Calculated properties

Within PBEsol+D3(BJ), GaAlSb2 (space group Pmn2_1) is found to have an electron effective mass m* of 0.15 m0.
Be2STe (space group I-42d) was studied in r2SCAN meta-GGA (remark: doubtful), where its electron effective mass m* equals 0.34 m0.
SrBi2S4 (space group R-3m) was studied in r²SCAN+rVV10, where its electron effective mass m* equals 0.31 m0.
CsZnTlH4 (space group I4mm) was studied in WC, where its electron effective mass m* equals 0.55 m0.
Rb2SbF5 (space group Cmcm) was studied in r2SCAN meta-GGA, where its electron effective mass m* equals 1.06 m0.
Within r2SCAN meta-GGA, Zn5S2Se2Te (space group Imm2) is found to have an electron effective mass m* of 0.15 m0.
RbPN2 (space group Fd-3m) was studied in r2SCAN meta-GGA, where its electron effective mass m* equals 0.43 m0.
LaZrPO6 (space group P312) was studied in r2SCAN meta-GGA, where its electron effective mass m* equals 0.72 m0.
Within GAM, NaCdP (space group P6_3/mmc) is found to have an electron effective mass m* of 0.06 m0.
Within r2SCAN meta-GGA, NaLi2BiBr6 (space group R3) is found to have an electron effective mass m* of 1.01 m0.
LaRhF6 (space group R-3) was studied in r2SCAN meta-GGA (remark: doubtful: it relaxed to a cell whose proportions differ from the given one's by over 8%), where its electron effective mass m* equals 2.15 m0.
Within DFT-LDA, LiAlSe2 (space group I4/mcm) is found to have an electron effective mass m* of 0.21 m0.
Within r2SCAN meta-GGA, MgCd2Zn2Se5 (space group I-4m2) is found to have an electron effective mass m* of 0.13 m0.
Zr2N2O (space group I4/mmm) was studied in DFT (PBEsol) (remark: doubtful), where its electron effective mass m* equals 0.32 m0.
InGaSb2O8 (space group P-1) was studied in GAM, where its electron effective mass m* equals 0.23 m0.
Within DFT (PBEsol), Gd3GaO6 (space group Cm) is found to have an electron effective mass m* of 0.47 m0.
Within r²SCAN+rVV10, RbNaZn2P2 (space group P-3m1) (remark: doubtful) is found to have an electron effective mass m* of 0.50 m0.
Within rev-vdW-DF2, BaAu2SiTe3Se (space group Cm) (remark: doubtful: the gap is so narrow that the bands may be inverted) is found to have an electron effective mass m* of 0.09 m0.
Within DFT (PBEsol), YIn5O9 (space group Cm) is found to have an electron effective mass m* of 0.20 m0.
Within r2SCAN meta-GGA, Al2In2AsSb3 (space group C2) is found to have an electron effective mass m* of 0.07 m0.
Within DFT (PBEsol), Ga5AlP4As2 (space group P3m1) is found to have an electron effective mass m* of 0.22 m0.
Ba4Te3O (space group Pm-3m) was studied in HSE12, where its electron effective mass m* equals 0.38 m0.
Within r2SCAN meta-GGA, LiBiTi2O6 (space group P4mm) (remark: doubtful) is found to have an electron effective mass m* of 1.09 m0.
Within r2SCAN meta-GGA, PbGeTeO6 (space group P312) is found to have an electron effective mass m* of 0.42 m0.
Within GLLB-SC, Be2Cd2SeS3 (space group Pm) is found to have an electron effective mass m* of 0.27 m0.
Within M11-L, LiCaP (space group P63/mmc) is found to have an electron effective mass m* of 0.61 m0.
Within DFT (PBEsol), CsSiH2 (space group C2) (remark: doubtful) is found to have an electron effective mass m* of 0.51 m0.
KNaSn2Br6 (space group R3) was studied in LAK (remark: doubtful), where its electron effective mass m* equals 0.69 m0.
Within DFT-LDA, YInCO (space group P6_3mc) is found to have an electron effective mass m* of 0.29 m0.
Within r2SCAN meta-GGA, Pb7SnS8 (space group Fm-3m) (remark: doubtful: the gap is so narrow that the bands may be inverted) is found to have an electron effective mass m* of 0.14 m0.
Rb2Ca2PAs (space group P4mm) was studied in DFT (PBEsol), where its electron effective mass m* equals 0.24 m0.
Within DFT (PBEsol), Hf3TiRh4Bi4 (space group P-43m) is found to have an electron effective mass m* of 0.28 m0.